Computed values

[BEEF-vdW on rev-vdW-DF2 geometries] bare Ga2O3(010) in its β phase, ordered monolayer of C6H6O (R-OH → RO* + H*, R = phenyl, H* on a surface anion), areal density 1.46 nm⁻², 1-molecule supercell (remark: not checked against measurements; the uncoated surface has a lower, rebuilt form; includes a rearrangement of the surface): reaction energy per molecule relative to the uncoated surface and gas-phase molecules (negative = favorable) = -2.42 eV
[r²SCAN on HSE06 geometries] α-alumina in R-3c, Cl_O-Hf_Al, +1 charge state, S = 1/2, symmetry close to C1: net unpaired spin on all aluminum atoms combined = 0.05 electrons, net unpaired spin on all chlorine atoms combined = 0.07 electrons, net unpaired spin on all hafnium atoms combined = 0.62 electrons, net unpaired spin on all oxygen atoms combined = 0.26 electrons
[transition-state theory on PBEsol] single Cl atom adsorbed on Ir(110) (remark: the same calculation in r2SCAN+rVV10 missed its lab check on barriers; a lower route may have been missed): adatom hop rate per path along the easy diffusion direction at 25 °C = 3.3e+06 s⁻¹, adatom hop rate per path along the easy diffusion direction at 100 °C = 6.7e+07 s⁻¹, adatom hop rate per path along the easy diffusion direction at 250 °C = 2e+09 s⁻¹, adatom hop rate per path along the easy diffusion direction at 400 °C = 1.3e+10 s⁻¹
[transition-state theory with Eckart tunneling on PW6B95-D3(BJ)//ωB97X-D3(BJ)] protolytic elimination of CH4 from SiHF(CH3)2 + HF to form SiHF2CH3 in the gas phase (remark: the same calculation in ωB97M-V missed its lab check on rates): common logarithm of the high-pressure limiting rate coefficient in cm³ molecule⁻¹ s⁻¹ at 100 °C = -30.3, common logarithm of the high-pressure limiting rate coefficient in cm³ molecule⁻¹ s⁻¹ at 200 °C = -26.7, common logarithm of the high-pressure limiting rate coefficient in cm³ molecule⁻¹ s⁻¹ at 300 °C = -24.4, common logarithm of the high-pressure limiting rate coefficient in cm³ molecule⁻¹ s⁻¹ at 400 °C = -22.7
[DFT-r2SCAN] excess sulfur atom in a-Ta2N, averaged over structural models, ZPE neglected (remark: not checked against measurements; a most stable site has a host atom moved to another place, and a lower one may have been missed; a learned potential made the glass): energy of solution per solute atom at the most favorable site with respect to gas-phase triplet S2 = -2.85 eV
[rev-vdW-DF2] hydroxylated (-111)-oriented monoclinic HfO2 surface with 2.3 × 10¹⁴ terminal and 2.3 × 10¹⁴ bridging OH per cm², band of the antisymmetric Hf-O stretch of O bonded to three Hf (mixed with the antisymmetric Hf-O stretch of O bonded to two Hf; skeletal bend at Hf bonded to seven O; one mode per cell) at the reacting site after the step O-H* + O-Hf(OH)3* → (O)2Hf(OH)2* + H2O (earlier: HfCl4 binds at O-H and loses Cl as HCl, then H2O replaces the grafted group's Cl with OH, releasing HCl (three times)), computational cell 1.3 nm² in area (remark: not checked against measurements; the product may have lower forms): IIR per cell (E ⊥ surface) = 160 km/mol
[DFT-r2SCAN] amorphous In-Ga-O with In:Ga = 1:2, O atom (bonded to 1 In and 2 Ga; 2.95 Å from the defect) at interstitial H (charge -1; as H on metal; nearest metals Ga at 1.5 Å, Ga at 1.9 Å, Ga at 2.8 Å, In at 3.0 Å and Ga at 3.1 Å) (remark: such values missed their lab check; a learned potential made the glass; usually not the lowest form at this charge): ¹⁷O C_Q = 5.38 MHz, electric field gradient asymmetry parameter = 0.15
[DFT-r2SCAN] amorphous In-Ga-O with In:Ga = 2:1, Ga atom (bonded to 5 O; 3.58 Å from the defect) at interstitial H (charge -1; as a hydroxyl; nearest metals In at 2.6 Å, In at 2.6 Å, In at 2.8 Å, In at 2.9 Å and In at 3.3 Å) (remark: not checked against measurements; a learned potential made the glass; metals trap two of the electrons, and in HSE06 such forms are almost never as stable as charge +1; without the cell's charged background, about 0.2 eV higher per unit of positive charge; with the core hole its sign may differ): Ga 1s binding energy shift without final-state effects, relative to the Ga average in the defect-free film = -0.45 eV, Ga 1s binding energy shift in the initial-state approximation, relative to the same atom without the defect = -0.03 eV
[PBEsol ΔSCF on r²SCAN+rVV10 geometries] α-cristobalite SiO2(101) with 4.9 single silanols per nm², In atom (in C6H18ClInSbSi2; bonded to Cl and Sb, and to 2 O of the surface) of the adsorbed product of the step O-InCl2* + Sb(SiMe3)3 → O-InCl(Sb(SiMe3)2)* + SiMe3Cl (earlier: InCl3 monomer binds at O-H and loses Cl as HCl), coverage 0.61 per nm² (remark: its lab check passed, but had no case like this; its calibration, in a metal, may not carry over; the product may have lower forms; less sure, as electrons probably drifted into a level that the hole pulls down): In 3d5/2 core ionization energy (relative to the vacuum level of the surface with no adsorbate, calibrated using one experimental peak) = 450.70 eV
[r²SCAN on PBEsol geometries] copper in Fm-3m, randomly distributed substitutional Rh on Cu sites, c = 12.0/100 per lattice site: g(EF), electronic density of states per atom at the Fermi level = 0.39 states/(eV atom)
[rev-vdW-DF2] clean Ru(0001), band of the W-C stretch of C bonded to O and W (mixed with the skeletal bend at C bonded to O and Ru; 2 modes per cell) at the reacting site after the step W(CO)5* → W(CO)4* + CO* (earlier: W(CO)6 dissociates at its bond to CO), computational cell 1.0 nm² in area (remark: the product may have lower forms): d_avg of the bonds involved in the stretching mode = 2.035 angstrom
[G0W0@ωB97X-D3(BJ)//ωB97X-D3(BJ)] gaseous BiBr, name: bismuth monobromide (remark: not checked against measurements): BE of occupied level 7 (levels counted from the highest, degeneracies grouped) = 23.7 eV
[DFT-HSE06] Mg-Sn co-doped wurtzite GaN with 16.7% Mg and 16.7% Sn on the cation sites, stress-free, Ga32Mg8Sn8N48 SQS supercell, one configuration (remark: not checked against measurements): vL along c at constant D = 7.54 km s⁻¹
[HSE06+rVV10 on r²SCAN+rVV10 geometries] one Cr atom on a suspended 1H-MoS2 monolayer having a single upper-face S vacancy, with 2% biaxial tensile strain, relaxed adsorption geometry, approach from above, periodic sheet of 80 atoms: top filled electronic level, measured from the vacuum level on the side where the atom sits = -5.93 eV, absolute LUMO level on the vacuum scale, atom side = -4.73 eV
[HSE06+rVV10 on r²SCAN+rVV10 geometries] one Nb atom on free-standing monolayer 1T-HfSe2 with one Se vacancy in the upper face (remark: the same calculation in r2SCAN+rVV10 missed its lab check; may not be converged): saddle-point energy for permeation through the sheet, relative to an adatom on the pristine sheet = 1.77 eV
[HSE06 on r²SCAN geometries] amorphous In-Zn-O with In:Zn = 1:5, O atom (neighbours Zn at 1.94 Å (which has 3 O), Zn at 2.01 Å (4 O), Zn at 2.01 Å (5 O), Zn at 2.04 Å (4 O); 3.33 Å from the defect) at interstitial H (charge -1; as H on metal; nearest metals Zn at 1.7 Å, Zn at 1.7 Å, Zn at 2.6 Å, In at 2.6 Å and In at 3.3 Å) (remark: such values missed their lab check; a learned potential made the glass; usually not the lowest form at this charge): ¹⁷O C_Q = 2.69 MHz, electric field gradient asymmetry parameter = 0.51
[r²SCAN with semicore states] amorphous Ga-Zn oxide (Ga:Zn = 2:1), Ga atom (bonded to 4 O at 1.82 to 1.86 Å) (the 3rd highest in coupling of 4 such), defect-free, quenched sample 8 (remark: such values missed their lab check; a learned potential made the glass; the sign means little, as η is near 1): C_Q (e²qQ/h) of ⁷¹Ga = 12.5 MHz
[optB88-vdW//rev-vdW-DF2] reaction SiH3CH3* → CH3* + SiH3* on Si-terminated PtSi(011) (axes b < a < c) precovered with 17.7 Pt per nm², slab area 1.58 × 10⁻¹⁴ cm² per cell (remark: the same calculation in rev-vdW-DF2 missed its lab check on clean surfaces' barriers; only an estimate, as no saddle converged): apparent activation energy relative to the gas-phase reactant = 0.27 eV
[DFT (LDA)] uncharged 180° domain wall in an SnS-type monolayer of Sn2STe (Sn and S above, Sn and Te below), starting geometry with the wall between two rows, 2 walls in 10 unit cells (remark: not checked against measurements; the wall may be at a saddle, and functionals differ widely): DW energy EDW (negative if the striped state is preferred) = 27.90 meV/Å, wall width w from the largest gradient between rows = 4.6 angstrom, maximum polar displacement between domain walls normalized to the single-domain value = 0.99
[DFT-PBEsol] ruthenium aluminide in Pm-3m, S on Al's site near Al on Ru's site (remark: not checked against measurements; may not be converged with the cell's size): formation energy relative to the S_Ru substitution = -0.44 eV
[DFT-PBEsol] molybdenum in Im-3m, randomly distributed substitutional Ge on Mo sites, c = 6.0/100 per lattice site: minimum Ge–Ge nearest-neighbor distance = 2.81 angstrom, smallest separation between any germanium atom and its nearest molybdenum neighbour = 2.64 angstrom, minimum Mo–Mo nearest-neighbor distance = 2.63 angstrom
[BEEF-vdW on rev-vdW-DF2 geometries] bare TiN(100), ordered monolayer of the alkyne C20H38 (R-C≡CH → RCC* + ½ H2, R = octadecyl), 4.48 molecules per nm², 2 per cell (remark: not checked against measurements): reaction energy per molecule relative to the uncoated surface and gas-phase molecules (negative = favorable) = -1.58 eV, Φ_bare = 3.14 eV
[RPBE] near-interface Ga dangling bond with three N back-bonds at SiO2 on both polar faces of GaN, 0.7 Å into the GaN from interface 1, the Ga face, (0001), of GaN against SiO2, total charge 0, reaction: among the atoms of Ga-F + H2O, a step that breaks Ga-O, Ga-F and O-H and forms Ga-O, Ga-O and F-H (remark: one path at one site in one model; an end point may not be fully relaxed; may include a change elsewhere in the stack; not checked against measurements): reactant-state energy measured from the neutral passivated site and a gas-phase H2O molecule at infinite separation = -0.74 eV
[HSE06 on r²SCAN geometries] In-Ga-Zn oxide (amorphous, 2:3:1 metal atomic ratio), O atom (bonded to 1 In and 2 Ga; 3.91 Å from the defect) at an O vacancy with one H 5.5 Å away (charge +1; as H on metal; the missing O was bonded to 1 In and 2 Ga; the metals nearest to the vacant site are Ga at 1.8 Å, Ga at 2.1 Å, In at 2.3 Å, Ga at 2.8 Å and Ga at 3.3 Å) (remark: such values missed their lab check; a learned potential made the glass): ¹⁷O C_Q = 6.29 MHz